DFT results

Calculations on a C atom (in a molecule with no bond to the surface; bonded to 3 H and C; one of 2 alike) of intact adsorbed acetone on α-cristobalite SiO2(101) slab with single (Q3) silanols at a coverage of 4.9 nm⁻² (adsorbed at a surface density of 0.61 × 10¹⁴ per cm²) with HSE06 ΔSCF on r²SCAN+rVV10 geometries (remark: not checked against measurements) yield a core-level C 1s binding-energy shift (relative to C bonded to 3 H and C in gaseous acetone) of 0.04 eV. With r²SCAN ΔSCF on r²SCAN+rVV10 geometries, we obtain for a C atom (in C6H6N; bonded to N and 2 C) of the adsorbed product of the step OH* + aniline → NHPh* + H2O on OH-terminated m-HfO2(-111) (terminal OH: 2.3 nm⁻², bridging OH: 2.3 nm⁻²) (adsorbed at a surface density of 0.76 × 10¹⁴ per cm²) (remark: not checked against measurements; the product may have lower forms) a core-level C 1s binding-energy shift (relative to C bonded to N and 2 C in gaseous aniline) of -0.90 eV, an initial-state part of the C 1s shift (relative to C bonded to N and 2 C in gaseous aniline) of 0.47 eV and a final-state (screening) part of the C 1s shift (relative to C bonded to N and 2 C in gaseous aniline) of -1.37 eV. Calculations on a C atom (in C5H5; bonded to H and 2 C, and to Ru of the surface; C-C 1.43 to 1.47 Å, C-surface Ru 2.24 Å; one of 3 alike) of the adsorbed product of the step RuCp2 → Ru(C5H5)* + C5H5* on Ru(0001), with a quarter layer of O in hcp hollows (2×2) (coverage 0.99 per nm²) with PBEsol ΔSCF on r²SCAN+rVV10 geometries (remark: not checked against measurements; the product may have lower forms) yield a core-level C 1s binding-energy shift (relative to C bonded to H, 2 C and Ru in gaseous RuCp2, after adding the adsorbate-free surface's work function) of -0.82 eV. Calculations on a C atom (in C5H13O2Si; bonded to 3 H and C) of reacted Si(nPr)(OMe)3 (split into C5H13O2Si (on Mo) and CH3O (on Mo)) on bare Mo(110) (coverage 0.65 per nm²) with PBEsol ΔSCF on r²SCAN+rVV10 geometries (remark: not checked against measurements; other products may be lower) yield a core-level C 1s binding-energy shift (relative to C bonded to 3 H and C in gaseous Si(nPr)(OMe)3, after adding the adsorbate-free surface's work function) of -0.89 eV. Calculations on a C atom (bonded to 3 H and C; one of 6 alike) of intact adsorbed SiH2(NHtBu)2 on clean α-Al2O3(0001) surface (adsorbed at a surface density of 0.73 × 10¹⁴ per cm²) with HSE06 ΔSCF on r²SCAN+rVV10 geometries (remark: not checked against measurements; partly dissociated, with a bond stretched by over 18%; a bond of the surface opens) yield a core-level C 1s binding-energy shift (relative to C bonded to 3 H and C in gaseous SiH2(NHtBu)2) of -0.44 eV. Calculations on a C atom (in C7H7O; bonded to H and 2 C; one of 5 alike) of reacted benzaldehyde (turned into C7H7O (with H from the slab, on Si)) on H-terminated Si(100)-(2×1) (one H per dimer atom) (adsorbed at a surface density of 0.85 × 10¹⁴ per cm²) with PBEsol ΔSCF on r²SCAN+rVV10 geometries (remark: not checked against measurements; other products may be lower) yield a core-level C 1s binding-energy shift (relative to C bonded to H and 2 C in gaseous benzaldehyde, 1.39 and 1.39 Å from its heavy neighbours) of -1.72 eV. With r²SCAN ΔSCF on HSE06 geometries, we obtain for a C atom (bonded to 4 Si at 1.83 to 2.10 Å; 1.3 Å from the defect's centre; 0.7 Å into the 4H-SiC from the interface) at an O vacancy (charge 0; 0.6 Å into the amorphous SiO2 from the interface) in a stack of SiO2 on 4H-SiC(11-20) (remark: atoms' shifts narrowly missed their lab check; one small model of the interface) a core-level C 1s binding-energy shift (relative to the same atom without the defect) of -1.41 eV. Calculations on a C atom (bonded to H and 2 C, and to Ru of the surface; one of 4 alike) of intact adsorbed aniline on pristine RuAl (110) facet (adsorbed at a surface density of 1.00 × 10¹⁴ per cm²) with RPBE ΔSCF on r²SCAN+rVV10 geometries (remark: not checked against measurements) yield a core-level C 1s binding-energy shift (relative to C bonded to H and 2 C in gaseous aniline, 1.39 and 1.39 Å from its heavy neighbours, after adding the adsorbate-free surface's work function) of -1.11 eV.